First-principles data

[r2SCAN] CsCl-type CuBe: shear elastic modulus = 81 GPa, E-modulus = 206 GPa
[r2SCAN+rVV10] Mg4HgCd2ZnSb16 (space group P1): shear elastic modulus = 14 GPa, E-modulus = 38 GPa